Relaxed structures from a DFT study of Si on Hf's site near the interface of Hf0.5Zr0.5O2/SiO2 on Si(001)

They can include metastable forms and reference structures, such as a clean host or a free molecule. Learned potentials proposed many of the starting structures, and made any amorphous part.

A periodic cell (H4Hf16O130Si123Zr16, charge -2), relaxed in r2SCAN:
289
Lattice="10.8885 0 0 0 10.8885 0 1.0861 -0.355 38.0228" pbc="T T T"
O 2.854 2.743 0.164
O 8.321 8.121 0.221
Si 4.03 3.872 0.309
Si 9.457 9.284 0.29
Si 1.593 1.745 0.439
Si 2.011 7.071 0.401
Si 7.201 6.98 0.518
Si 4.116 9.407 0.46
Si 7.507 1.807 0.595
Si 9.181 3.582 0.635
Si 2.827 0.067 1.643
Si 0.242 8.16 1.564
Si 8.479 0.028 1.743
Si 5.671 2.793 1.676
Si 3.024 5.474 1.745
Si 8.306 5.391 1.82
Si 5.639 8.2 1.777
Si 0.102 2.767 1.881
Si 4.272 1.389 3.006
Si 9.786 6.8 3.021
Si 1.531 9.538 3.023
Si 1.561 4.163 3.098
Si 7.038 9.576 3.082
Si 9.784 1.297 3.224
Si 6.925 4.109 3.186
Si 4.342 6.808 3.157
Si 5.627 0.029 4.409
Si 2.927 2.743 4.402
Si 2.91 8.193 4.405
Si 8.408 8.166 4.396
Si 8.345 2.707 4.46
Si 0.211 5.492 4.464
Si 0.258 10.836 4.516
Si 5.642 5.468 4.559
Si 1.607 1.37 5.814
Si 6.982 1.361 5.808
Si 4.251 4.079 5.83
Si 9.73 4.088 5.798
Si 1.57 6.846 5.804
Si 7.059 6.834 5.83
Si 4.282 9.54 5.787
Si 9.741 9.495 5.821
Si 8.364 -0.009 7.128
Si 0.21 2.722 7.148
Si 2.948 0.01 7.178
Si 5.633 2.722 7.156
Si 8.389 5.442 7.181
Si 2.91 5.47 7.151
Si 0.207 8.153 7.182
Si 5.658 8.185 7.154
Si 4.312 1.367 8.542
Si 9.712 1.355 8.497
Si 1.56 4.109 8.504
Si 6.995 4.072 8.517
Si 4.295 6.801 8.515
Si 1.571 9.518 8.523
Si 7.032 9.534 8.517
Si 9.744 6.798 8.552
Si 11.05 -0.033 9.84
Si 2.95 2.775 9.839
Si 5.698 0.009 9.871
Si 8.339 2.698 9.866
Si 5.646 5.43 9.879
Si 11.093 5.429 9.89
Si 2.952 8.168 9.872
Si 8.364 8.158 9.886
Si 1.553 1.376 11.078
Si 9.676 4.077 11.207
Si 1.582 6.798 11.226
Si 7 6.787 11.243
Si 4.372 9.515 11.205
Si 7.018 1.343 11.301
Si 4.315 4.078 11.287
Si 9.696 9.52 11.276
Si 2.988 0.089 12.372
Si 11.039 2.642 12.432
Si 8.344 5.434 12.609
Si 2.953 5.478 12.607
Si 11.099 8.149 12.576
Si 5.689 8.15 12.636
Si 8.316 -0.06 12.702
Si 5.672 2.706 12.681
Si 1.505 4.013 13.72
Si 1.688 9.598 13.678
Si 9.764 1.312 13.931
Si 4.26 1.296 13.954
Si 9.738 6.799 13.968
Si 4.268 6.862 14.036
Si 7.027 4.07 14.071
Si 6.998 9.457 14.17
Si 0.555 0.153 15.088
Si 2.589 2.495 15.088
Si 10.926 5.147 15.105
Si 3.27 8.713 15.144
Si 5.068 10.357 15.232
Si 8.727 2.911 15.277
Si 5.863 5.721 15.329
Si 8.241 7.832 15.493
O 1.546 1.345 15.632
O 9.839 4.049 15.724
O 7.054 6.749 15.766
H 0.828 5.762 16.194
O 2.998 3.374 16.398
O 11.118 10.115 16.408
H 5.326 -0.121 16.644
O 8.224 2.14 16.64
O 2.419 8.502 16.563
O 5.179 5.346 16.76
O 8.865 8.066 17.008
Si 1.238 9.275 17.382
Si 2.601 3.403 17.97
O 6.504 3.475 17.989
Si 7.917 2.69 18.142
O 10.013 5.907 18.068
O 1.095 4.019 18.165
Si 5.364 4.609 18.178
Si 9.775 7.5 18.242
O 11.221 8.219 18.193
O 1.959 10.267 18.41
O 2.685 1.889 18.489
O 9.277 3.471 18.578
O 3.861 4.189 18.65
Si 10.528 4.516 18.749
O 7.563 1.547 19.217
Si 2.047 0.69 19.336
O 6.004 5.542 19.34
O 9.073 7.809 19.693
O 11.439 1.204 19.759
O 6.776 10.038 19.966
O 10.748 4.779 20.316
Si 7.625 0.459 20.402
O 2.906 0.321 20.633
O 9.21 0.231 20.666
Si 6.447 5.126 20.862
Si 10.551 1.021 21.083
O 7.889 4.453 21.101
Hf 5.964 8.612 21.118
Si 9.217 8.04 21.307
O 4.136 7.901 21.358
O 5.338 4.129 21.475
O 6.465 6.596 21.55
O 3.061 2.869 21.618
O 3.11 5.534 21.782
O 10.346 9.035 21.763
O 7.074 0.997 21.865
O 10.176 2.393 21.909
Zr 9.749 4.468 21.952
O 7.812 8.565 22.025
Si 3.862 4.143 22.115
O 9.371 6.623 22.124
O 1.621 7.684 22.167
O 11.489 0.372 22.269
Si 3.085 7.081 22.276
O 5.267 10.052 22.319
Hf 2.919 1.02 22.473
Si 6.064 0.447 22.996
Zr 0.837 9.224 23.179
O 4.857 1.526 23.278
O 11.292 4.795 23.321
O 2.736 9.955 23.329
Zr 7.587 6.739 23.42
O 1.757 2.097 23.721
O 3.847 4.176 23.821
O 6.424 5.078 23.827
O 3.503 7.119 23.919
Hf 10.611 1.669 24.008
O 8.825 5.037 23.992
O 8.754 2.297 24.192
O 5.936 7.728 24.197
Zr 4.528 9.307 24.356
O 6.44 10.511 24.37
Hf 1.857 3.992 24.519
O 10.793 -0.162 24.768
Zr 10.384 6.139 24.827
O 11.546 7.89 24.75
O 8.77 7.585 24.858
Zr 7.508 3.619 25.021
Hf 5.035 5.946 25.024
O 3.785 0.303 25.231
O 6.513 1.833 25.525
Zr 4.507 2.239 25.525
O 11.112 3.065 25.453
O 1.306 5.563 25.681
O 5.528 4.108 25.997
O 2.743 3.075 26.134
O 3.643 8.737 26.122
Hf 2.118 7.376 26.2
O 6.674 6.373 26.339
O 8.642 9.842 26.446
Zr 6.848 -0.046 26.497
O 3.715 6.05 26.548
O 9.738 6.06 26.688
Hf 10.545 10.48 26.816
Hf 8.265 7.715 26.851
O 1.518 0.797 26.995
O 7.974 3.812 26.952
O 1.261 9.163 27.005
Zr 3.112 10.531 27.056
O 9.978 1.488 27.171
O 4.684 1.141 27.389
Hf 0.963 2.721 27.361
O 6.577 8.943 27.561
Zr 6.478 4.99 27.901
O 7.266 1.166 28.134
O 9.923 8.004 28.107
O 1.898 6.939 28.198
O 10.351 3.966 28.304
Hf 8.83 2.538 28.409
O 2.194 3.87 28.509
O 4.873 3.851 28.596
Zr 3.406 5.535 28.623
O 7.981 6.246 28.619
Hf 9.904 5.908 28.825
O 5.202 6.569 28.874
O 10.591 10.394 28.943
O 2.76 9.736 29.038
Zr 11.672 8.577 29.095
Zr 5.574 1.938 29.153
O 7.258 3.49 29.443
Hf 5.819 8.473 29.388
O 0.925 1.912 29.474
O 5.396 10.561 29.668
O 3.724 1.558 29.975
O 11.001 6.982 30.225
O 9.215 1.912 30.327
Hf 2.366 3.012 30.339
O 7.394 8.297 30.443
O 2.961 5.161 30.527
Hf 3.638 10.429 30.629
Zr 10.847 0.54 30.67
O 9.504 4.714 30.845
O 4.494 8.569 31
O 11.719 9.414 31.018
O 5.806 2.572 31.321
Zr 7.868 3.28 31.448
O 1.959 0.909 31.708
O 1.024 3.749 31.739
Si 7.683 8.476 32.017
Si 10.541 4.552 32.059
O 3.46 3.393 32.227
O 7.064 4.995 32.169
Hf 11.122 7.906 32.245
O 2.38 7.27 32.34
O 9.137 7.918 32.325
O 9.85 0.179 32.407
O 7.426 10.022 32.404
Si 4.825 2.636 32.612
Zr 2.486 5.23 32.578
O 7.763 1.771 32.741
O 11.19 5.862 32.742
O 6.493 7.651 32.849
O 3.196 9.877 32.799
Si 8.37 0.31 33.026
O 4.273 1.143 32.997
Hf 4.06 8.001 33.012
Si 2.748 0.518 33.092
O 4.728 5.998 33.07
O 9.765 3.627 33.184
Si 6.375 6.001 33.191
O 5.433 3.352 33.955
O 11.181 8.765 34.042
O 1.931 0.818 34.421
O 2.427 5.268 34.547
O 7.193 5.892 34.605
O 8.223 0.112 34.65
Si 9.98 3.476 34.831
O 3.422 7.689 34.905
O 11.506 2.919 35.187
O 8.789 2.546 35.375
O 3.478 2.586 35.446
O 9.635 4.948 35.401
O 9.263 7.502 35.365
Si 1.953 1.991 35.548
Si 5.105 2.845 35.48
Si 2.459 6.535 35.548
Si 10.754 8.188 35.474
O 6.19 1.62 35.65
Si 8.485 6.098 35.578
Si 7.801 1.286 35.672
O 11.838 7.053 35.862
O 5.429 3.85 36.729
O 10.791 9.272 36.719
O 1.866 1.294 37.013
O 2.89 5.946 37.007
O 7.857 6.026 37.079
O 8.155 0.81 37.168
H 10.754 3.649 37.329
H 5.856 9.624 37.275
O 4.118 7.921 38.003

A periodic cell (H4Hf16O130Si123Zr16), relaxed in r2SCAN:
289
Lattice="10.8885 0 0 0 10.8885 0 1.0861 -0.355 38.0228" pbc="T T T"
O 2.863 2.742 0.143
O 8.325 8.11 0.189
Si 4.045 3.864 0.278
Si 9.466 9.27 0.264
Si 1.608 1.737 0.422
Si 2.023 7.066 0.388
Si 4.121 9.406 0.427
Si 7.203 6.971 0.48
Si 7.518 1.791 0.57
Si 9.189 3.575 0.603
Si 0.25 8.155 1.545
Si 2.841 0.063 1.624
Si 5.683 2.785 1.648
Si 8.495 0.02 1.721
Si 3.044 5.47 1.721
Si 5.646 8.199 1.741
Si 8.314 5.387 1.786
Si 0.111 2.768 1.854
Si 4.282 1.389 2.983
Si 9.79 6.798 2.995
Si 1.539 9.538 3.001
Si 1.57 4.165 3.07
Si 4.355 6.811 3.131
Si 7.043 9.575 3.051
Si 9.794 1.3 3.197
Si 6.936 4.108 3.156
Si 5.638 0.032 4.388
Si 2.936 2.748 4.381
Si 8.357 2.711 4.443
Si 0.221 5.496 4.441
Si 2.921 8.195 4.388
Si 8.413 8.17 4.373
Si 5.656 5.472 4.535
Si 0.267 10.843 4.497
Si 1.614 1.38 5.794
Si 6.988 1.368 5.789
Si 4.258 4.09 5.807
Si 9.74 4.097 5.78
Si 7.066 6.841 5.809
Si 1.575 6.853 5.785
Si 4.292 9.548 5.768
Si 9.744 9.505 5.799
Si 8.371 0.002 7.12
Si 0.22 2.734 7.14
Si 5.64 2.736 7.145
Si 2.917 5.481 7.141
Si 5.668 8.196 7.144
Si 2.957 0.023 7.166
Si 8.398 5.455 7.171
Si 0.212 8.166 7.169
Si 4.316 1.386 8.532
Si 9.72 1.369 8.488
Si 1.568 4.124 8.498
Si 7.002 4.088 8.507
Si 4.301 6.815 8.504
Si 9.75 6.816 8.544
Si 1.574 9.537 8.509
Si 7.037 9.55 8.51
Si 11.058 -0.014 9.843
Si 2.955 2.792 9.848
Si 5.705 0.034 9.87
Si 8.348 2.716 9.867
Si 5.653 5.448 9.878
Si 11.1 5.449 9.892
Si 2.956 8.188 9.867
Si 8.372 8.179 9.892
Si 1.553 1.398 11.09
Si 9.682 4.098 11.21
Si 1.586 6.824 11.225
Si 7.002 6.81 11.245
Si 4.368 9.548 11.198
Si 7.025 1.367 11.304
Si 4.322 4.102 11.291
Si 9.703 9.545 11.282
Si 2.99 0.113 12.391
Si 11.042 2.67 12.458
Si 2.957 5.506 12.611
Si 8.347 5.457 12.62
Si 5.69 8.187 12.633
Si 11.109 8.178 12.585
Si 8.324 -0.027 12.717
Si 5.681 2.731 12.694
Si 1.516 4.045 13.735
Si 1.684 9.63 13.702
Si 4.269 1.322 13.967
Si 9.759 1.349 13.966
Si 9.746 6.826 13.966
Si 4.264 6.906 14.027
Si 7.025 4.103 14.089
Si 6.996 9.49 14.171
Si 0.561 0.198 15.116
Si 2.608 2.533 15.106
Si 10.938 5.187 15.118
Si 3.267 8.744 15.17
Si 8.725 2.96 15.316
Si 5.856 5.775 15.321
Si 5.072 10.386 15.255
Si 8.245 7.865 15.482
O 1.56 1.388 15.649
O 9.849 4.093 15.741
O 7.065 6.778 15.762
H 0.847 5.806 16.199
O 3.028 3.413 16.41
O 11.133 10.17 16.442
O 2.417 8.536 16.588
H 5.338 -0.09 16.664
O 8.225 2.23 16.703
O 5.123 5.446 16.738
O 8.884 8.111 16.985
Si 1.249 9.325 17.413
Si 2.653 3.451 17.985
O 6.594 3.728 17.994
O 10.053 5.968 18.064
Si 7.939 2.851 18.182
O 1.149 4.072 18.196
Si 5.368 4.769 18.175
Si 9.776 7.556 18.232
O 11.213 8.293 18.234
O 1.996 10.312 18.432
O 2.763 1.939 18.512
O 9.343 3.541 18.633
O 3.9 4.258 18.665
Si 10.589 4.597 18.764
O 7.489 1.779 19.299
O 5.934 5.78 19.311
Si 2.126 0.732 19.352
O 9.016 7.845 19.665
O 0.642 1.296 19.783
O 6.653 10.337 20.192
O 10.807 4.9 20.332
O 9.215 0.317 20.516
Si 7.639 0.71 20.483
O 2.97 0.365 20.663
Si 6.441 5.438 20.817
Si 10.522 1.121 21.012
O 7.905 4.797 21.035
Si 9.262 8.132 21.247
O 5.444 4.347 21.48
O 6.411 6.92 21.514
Hf 6.06 9.016 21.501
O 10.451 9.116 21.535
O 3.28 2.982 21.701
O 10.073 2.486 21.798
O 3.354 5.806 21.793
Zr 9.725 4.57 21.903
O 7.336 1.275 21.99
O 4.211 8.419 22.043
Si 3.986 4.334 22.148
O 7.956 8.763 22.099
O 9.394 6.775 22.156
O 1.653 7.772 22.158
O 11.386 0.451 22.256
Hf 2.659 1.191 22.457
Si 3.111 7.263 22.451
O 5.749 10.466 22.973
Zr 0.728 9.277 23.135
O 11.224 4.967 23.31
O 1.411 2.443 23.387
Zr 7.594 6.915 23.416
O 2.569 10.056 23.389
Si 6.802 0.83 23.461
O 3.824 4.374 23.842
O 6.359 5.308 23.751
O 8.756 5.184 23.94
Hf 10.502 1.741 23.982
O 3.805 1.188 24.071
O 8.745 2.567 24.077
O 3.377 7.217 24.122
O 6.191 2.181 24.202
O 5.875 7.921 24.24
Zr 4.333 9.453 24.248
Hf 1.792 4.094 24.46
O 7.683 0.109 24.608
O 10.798 -0.105 24.735
O 11.509 7.926 24.678
Zr 7.447 3.827 24.842
Zr 10.359 6.217 24.814
O 8.742 7.621 24.914
Hf 5.026 6.082 25.043
Zr 4.458 2.386 25.502
O 11.109 3.046 25.455
O 1.277 5.616 25.669
O 5.205 10.611 25.801
O 5.524 4.112 25.922
O 2.678 3.137 26.02
O 3.431 8.988 26.077
Hf 2.096 7.404 26.174
O 6.721 6.298 26.321
Zr 7.104 10.555 26.534
O 3.753 6.143 26.585
O 9.77 6.02 26.712
O 8.899 9.594 26.652
Hf 10.714 10.448 26.75
O 7.888 3.668 26.832
O 1.761 0.68 26.975
Hf 8.365 7.566 26.957
O 0.977 8.872 27.044
O 10.062 1.429 27.155
Hf 1.021 2.614 27.322
O 4.46 1.538 27.356
Zr 3.495 10.585 27.358
O 6.671 8.762 27.521
O 7.164 1.124 27.935
Zr 6.495 4.933 27.875
O 1.891 6.86 28.207
Hf 8.837 2.49 28.295
O 10.359 3.855 28.276
O 9.791 7.767 28.428
O 2.229 3.765 28.488
O 4.882 3.843 28.604
Zr 3.351 5.49 28.615
O 7.976 6.028 28.676
O 5.184 6.501 28.872
O 10.562 10.302 28.927
Hf 9.927 5.761 28.963
O 2.529 9.671 28.981
O 4.952 10.322 29.015
Zr 5.535 2.006 29.09
Zr 11.588 8.441 29.111
Hf 5.754 8.368 29.308
O 7.253 3.384 29.377
O 0.969 1.813 29.451
O 3.775 1.433 30.006
O 9.189 1.827 30.222
O 11.122 6.796 30.31
Hf 2.381 2.926 30.35
O 7.347 8.347 30.362
O 2.981 5.072 30.512
Zr 10.815 0.463 30.608
Hf 3.417 10.309 30.582
O 9.536 4.63 30.856
O 4.521 8.646 30.968
O 0.9 9.343 31.019
O 5.814 2.496 31.278
Zr 7.881 3.196 31.406
O 1.984 0.848 31.687
O 1.049 3.692 31.724
Si 7.692 8.445 31.935
Si 10.574 4.489 32.088
O 7.075 4.918 32.111
O 3.486 3.318 32.209
Hf 11.154 7.831 32.25
O 9.161 7.887 32.191
O 2.435 7.21 32.319
O 9.85 0.124 32.362
O 7.428 9.975 32.379
Si 4.851 2.559 32.598
Zr 2.534 5.172 32.579
O 7.776 1.714 32.702
O 11.217 5.79 32.792
O 6.519 7.586 32.757
O 3.169 9.815 32.787
Si 8.381 0.253 33.008
O 4.3 1.076 33.01
O 4.754 5.951 33.031
Hf 4.091 7.961 33.02
Si 2.771 0.467 33.09
Si 6.406 5.942 33.133
O 9.783 3.555 33.179
O 5.464 3.298 33.922
O 11.187 8.727 34.017
O 1.939 0.787 34.401
O 2.478 5.23 34.539
O 7.224 5.853 34.544
O 8.234 0.069 34.628
Si 9.994 3.427 34.833
O 3.458 7.65 34.886
O 11.526 2.888 35.176
O 9.284 7.46 35.324
O 8.803 2.495 35.364
O 3.498 2.552 35.416
O 9.641 4.903 35.383
Si 1.973 1.958 35.533
Si 5.125 2.806 35.457
Si 8.498 6.061 35.546
Si 2.485 6.5 35.54
Si 10.769 8.153 35.456
O 6.203 1.577 35.631
Si 7.811 1.238 35.66
O 11.864 7.021 35.826
O 5.449 3.824 36.694
O 10.807 9.242 36.691
O 1.886 1.264 36.996
O 2.91 5.926 36.999
O 7.857 6.015 37.04
O 8.164 0.765 37.155
H 5.855 9.623 37.238
H 10.767 3.643 37.299
O 4.117 7.923 37.976

A periodic cell (H4Hf16O130Si123Zr16), relaxed in r2SCAN:
289
Lattice="10.8885 0 0 0 10.8885 0 1.0861 -0.355 38.0228" pbc="T T T"
O 2.85 2.738 0.141
O 8.31 8.118 0.205
Si 4.034 3.858 0.282
Si 9.46 9.268 0.276
Si 1.595 1.731 0.412
Si 2.005 7.048 0.392
Si 4.099 9.392 0.421
Si 7.202 6.965 0.493
Si 7.511 1.797 0.578
Si 9.178 3.578 0.605
Si 2.822 0.055 1.616
Si 0.235 8.143 1.551
Si 8.479 0.019 1.724
Si 5.668 2.78 1.653
Si 3.028 5.46 1.728
Si 5.627 8.19 1.737
Si 0.097 2.76 1.847
Si 8.304 5.382 1.801
Si 4.261 1.383 2.979
Si 9.773 6.795 3.004
Si 1.52 9.534 2.999
Si 7.02 9.572 3.046
Si 1.549 4.157 3.068
Si 4.335 6.808 3.132
Si 9.776 1.3 3.197
Si 6.916 4.104 3.16
Si 5.613 0.026 4.384
Si 2.911 2.74 4.377
Si 8.334 2.706 4.444
Si 0.2 5.487 4.443
Si 2.898 8.191 4.387
Si 8.387 8.166 4.371
Si 5.632 5.467 4.536
Si 0.244 10.838 4.494
Si 1.587 1.375 5.79
Si 6.96 1.363 5.784
Si 4.229 4.085 5.802
Si 9.713 4.094 5.78
Si 1.549 6.849 5.782
Si 7.038 6.839 5.808
Si 4.265 9.546 5.766
Si 9.715 9.502 5.794
Si 8.339 -0.004 7.115
Si 5.608 2.73 7.138
Si 11.078 2.728 7.136
Si 2.886 5.475 7.136
Si 5.637 8.191 7.141
Si 2.926 0.019 7.161
Si 8.367 5.451 7.167
Si 11.068 8.161 7.162
Si 4.282 1.383 8.527
Si 9.685 1.366 8.48
Si 1.533 4.121 8.493
Si 6.963 4.087 8.498
Si 4.265 6.812 8.497
Si 9.714 6.813 8.539
Si 1.539 9.533 8.5
Si 7.003 9.546 8.507
Si 11.02 -0.021 9.832
Si 2.92 2.79 9.842
Si 5.667 0.027 9.864
Si 8.307 2.713 9.852
Si 5.613 5.446 9.87
Si 11.061 5.445 9.885
Si 2.915 8.183 9.857
Si 8.332 8.171 9.889
Si 1.512 1.394 11.075
Si 9.631 4.1 11.196
Si 1.545 6.823 11.217
Si 6.954 6.806 11.242
Si 4.326 9.538 11.189
Si 6.984 1.367 11.291
Si 4.28 4.106 11.286
Si 9.665 9.54 11.273
Si 2.945 0.104 12.375
Si 10.99 2.667 12.429
Si 2.914 5.512 12.609
Si 8.293 5.45 12.616
Si 5.637 8.177 12.634
Si 11.065 8.169 12.58
Si 8.281 -0.032 12.697
Si 5.642 2.734 12.68
Si 1.452 4.05 13.703
Si 1.642 9.623 13.692
Si 4.226 1.324 13.937
Si 9.711 1.349 13.937
Si 9.685 6.825 13.959
Si 4.21 6.905 14.049
Si 6.974 4.098 14.093
Si 6.948 9.494 14.151
Si 0.511 0.201 15.083
Si 2.555 2.534 15.051
Si 10.874 5.179 15.099
Si 3.233 8.775 15.175
Si 5.038 10.406 15.236
Si 8.674 2.937 15.306
Si 5.803 5.764 15.34
Si 8.18 7.874 15.468
O 1.515 1.389 15.611
O 9.797 4.075 15.731
O 7.008 6.781 15.758
H 0.783 5.819 16.167
O 2.985 3.439 16.34
O 11.065 10.178 16.409
H 5.306 -0.067 16.644
O 2.414 8.64 16.621
O 8.177 2.169 16.676
O 5.098 5.432 16.772
O 8.801 8.148 16.976
Si 1.169 9.347 17.401
Si 2.528 3.487 17.891
O 6.453 3.563 17.946
O 9.911 5.965 18.019
O 1.034 4.133 18.05
O 11.17 8.234 18.149
Si 7.852 2.771 18.158
Si 5.295 4.671 18.175
Si 9.707 7.558 18.194
O 2.486 1.967 18.391
O 1.765 10.339 18.511
O 9.225 3.541 18.573
O 3.793 4.21 18.634
Si 10.475 4.587 18.676
Si 1.877 0.827 19.322
O 7.479 1.718 19.317
O 5.92 5.597 19.349
O 9.023 7.872 19.656
O 11.299 1.363 19.843
O 10.764 4.829 20.24
O 6.636 10.272 20.155
O 2.831 0.59 20.583
Si 7.49 0.703 20.568
O 9.064 0.358 20.805
Si 6.407 5.25 20.867
O 7.874 4.625 21.102
Si 10.417 1.135 21.169
Si 9.27 8.1 21.248
Hf 6.049 8.84 21.361
O 5.328 4.18 21.481
O 6.387 6.738 21.542
O 10.427 9.096 21.623
O 3.375 5.859 21.771
Zr 9.771 4.582 21.881
O 6.985 1.313 22.004
O 4.177 8.379 21.975
O 10.061 2.482 22.066
O 2.822 3.249 22.064
O 9.427 6.702 22.096
O 7.926 8.634 22.062
Si 3.924 4.402 22.219
O 11.364 0.441 22.312
O 1.603 7.735 22.255
Hf 2.698 1.122 22.457
Si 3.092 7.278 22.471
O 5.738 10.195 22.76
O 11.357 4.888 23.221
Zr 0.724 9.282 23.211
Si 6.11 0.916 23.349
O 4.484 1.335 23.267
O 2.611 10.068 23.306
Zr 7.641 6.818 23.408
O 6.479 5.216 23.808
O 1.631 2.016 23.875
O 3.939 4.535 23.896
O 8.897 5.033 23.935
Hf 10.517 1.676 24.133
O 3.426 7.29 24.134
O 6.262 2.367 24.249
O 5.954 7.808 24.23
Zr 4.403 9.408 24.218
Hf 1.919 3.968 24.298
O 8.712 2.172 24.576
O 10.762 -0.204 24.791
Zr 10.504 6.102 24.821
O 11.562 7.918 24.794
O 6.269 0.028 24.91
O 8.847 7.558 24.867
Zr 7.567 3.749 24.981
Hf 5.115 6.018 25.058
O 3.676 0.247 25.333
O 11.123 3.24 25.43
Zr 4.563 2.19 25.51
O 1.483 5.58 25.552
O 2.844 3.055 25.966
O 5.639 4.031 26.05
Hf 2.257 7.396 26.144
O 3.85 8.802 26.191
O 6.808 6.275 26.338
O 3.838 6.072 26.597
O 8.728 9.774 26.568
O 9.827 5.987 26.677
Zr 6.927 10.618 26.826
Hf 8.393 7.597 26.864
Hf 10.65 10.467 26.853
O 1.586 0.813 27.023
O 8.006 3.692 26.98
O 1.394 9.176 27.007
O 10.08 1.49 27.122
Zr 3.158 10.519 27.146
O 4.956 1.099 27.284
Hf 1.037 2.75 27.253
O 6.621 8.777 27.57
Zr 6.562 4.905 27.918
O 10.031 7.92 28.121
O 7.41 1.112 28.167
O 1.972 6.914 28.161
O 10.466 3.943 28.298
Hf 8.971 2.529 28.42
O 2.321 3.787 28.425
O 4.95 3.76 28.612
Zr 3.442 5.5 28.603
O 8.075 6.183 28.615
Hf 10.002 5.86 28.86
O 5.275 6.453 28.925
O 10.651 10.35 28.942
Zr 0.858 8.524 29.121
O 2.764 9.691 29.127
Zr 5.673 1.946 29.174
Hf 5.865 8.331 29.448
O 0.958 1.892 29.471
O 7.349 3.434 29.452
O 5.44 10.438 29.515
O 3.807 1.494 29.89
O 11.11 6.914 30.237
O 9.281 1.867 30.342
Hf 2.421 2.955 30.296
O 2.952 5.106 30.488
O 7.472 8.223 30.453
Hf 3.747 10.388 30.636
Zr 10.917 0.499 30.685
O 9.59 4.667 30.821
O 4.582 8.525 31.022
O 11.708 9.359 31.038
O 5.884 2.49 31.303
Zr 7.956 3.225 31.474
O 2.05 0.845 31.662
O 1.095 3.667 31.741
Si 10.62 4.487 32.044
Si 7.758 8.408 32.032
O 7.11 4.942 32.142
O 3.544 3.341 32.161
O 2.448 7.214 32.339
O 9.201 7.826 32.336
Hf 11.185 7.843 32.269
O 9.924 0.167 32.426
O 7.517 9.963 32.389
Si 4.891 2.578 32.589
Zr 2.559 5.167 32.571
O 7.806 1.711 32.745
O 11.269 5.79 32.736
O 6.55 7.596 32.85
O 3.254 9.821 32.788
Si 8.436 0.26 33.035
O 4.335 1.08 32.95
Si 2.804 0.462 33.072
O 9.795 3.578 33.148
O 4.777 5.944 33.053
Hf 4.108 7.944 33.053
Si 6.427 5.942 33.176
O 5.477 3.304 33.928
O 11.23 8.728 34.043
O 1.97 0.78 34.381
O 2.475 5.215 34.536
O 7.235 5.826 34.588
O 8.262 0.057 34.652
Si 10.011 3.43 34.807
O 3.459 7.628 34.917
O 11.538 2.877 35.148
O 8.818 2.502 35.345
O 9.296 7.46 35.346
O 3.512 2.54 35.404
O 9.675 4.904 35.368
Si 1.984 1.951 35.515
Si 5.137 2.804 35.459
Si 10.784 8.147 35.47
O 6.218 1.578 35.626
Si 8.524 6.051 35.561
Si 2.481 6.474 35.55
Si 7.829 1.245 35.657
O 11.864 7.001 35.846
O 5.448 3.818 36.702
O 10.818 9.236 36.706
O 1.885 1.261 36.979
O 2.899 5.891 37.011
O 7.89 5.985 37.057
O 8.171 0.785 37.157
H 5.83 9.607 37.23
H 10.748 3.642 37.297
O 4.093 7.908 37.978
